Calculated properties

* InCdTiCl6 in P312, No. 149, (11-20) facet, film thickness 6.6 Å: HSEsol calculated band-gap energy 2.84 eV
* NiGaO3, (001) film, about 9 Å thick ({0001} on the underlying hexagonal axes), with Al for the outermost Ga: r2SCAN calculated band-gap energy 0.81 eV
* Ti2In3 in P4/m, No. 83: HSEsol calculated band-gap energy 0.00 eV
* CaHg2 in P6/mmm, (11-20) surface, 7.3 Å film: TASK calculated band-gap energy 0.00 eV
* AgSn4Sb5 in I4/mmm: HSE06 calculated band-gap energy 0.00 eV
* In5Te2SeS2 in R-3m, No. 166, (11-20) facet, film thickness 8.3 Å: HSE03 calculated band-gap energy 0.00 eV
* UCuBi2 in P4/nmm, No. 129, (100) facet, film thickness 9.0 Å: HSE06 (remark: not the ground state) calculated band-gap energy 0.00 eV
* FrNa2SbS4 in I-42m, (100) surface, 7.3 Å film: TASK calculated band-gap energy 3.35 eV